Computed values

At the DFT-r2SCAN level, cubic NiSrBaSbO₆ (space group F-43m) (remark: doubtful: the cell and its end members may not have kept one structure) shows an energy of mixing from Ba2NiSbO6 and Sr2NiSbO6 in the Fm-3m structure of 8.164 meV/atom.